DFT results

With DFT (PBEsol), we obtain for Pd-site Ni (Ni$_{\mathrm{Pd}}$) (site 1 of 2) in Pd$_4$Al in P2$_1$3 (6.25% Ni) a density of states N(E) averaged over approximately E$_F$ ± 0.4 eV of 0.748 states/eV per atom.

Calculations on a neutral Ni vacancy (site 2 of 3) in Y2Ni4ZnAs3 in P-4m2 (30-atom cell) with TASK yield a density of states N(E) averaged over approximately E$_F$ ± 0.4 eV of 0.473 states/eV per atom.

Calculations on ordered SrAu$_2$Sn$_{0.5}$Ge$_{1.5}$ in P$\bar{4}$m2 with r2SCAN meta-GGA yield a density of states N(E) averaged over approximately E$_F$ ± 0.4 eV of 0.369 states/eV per atom.

With HSE06 hybrid DFT, we obtain for WTi2SiC4 in P3m1 a density of states N(E) averaged over approximately E$_F$ ± 0.4 eV of 0.252 states/eV per atom.